First-principles data

DFT (r2SCAN) gives an In atom (bonded to 6 O; 3.91 Å from the defect) at interstitial H (charge -1; as a hydroxyl; nearest metals Zn at 2.4 Å, Ga at 2.5 Å, In at 2.5 Å, In at 2.8 Å and Ga at 3.2 Å) in a-InGaZnO₄ at a low density of 5.53 g/cm³ (remark: such values missed their lab check, which had only other elements; a learned potential made the glass; metals trap two of the electrons, and in HSE06 such forms are almost never as stable as charge +1; includes a lasting rearrangement of the glass) a nuclear quadrupole interaction constant C_Q(¹¹⁵In) of -205 MHz and an asymmetry parameter of the nuclear quadrupole interaction of 0.83.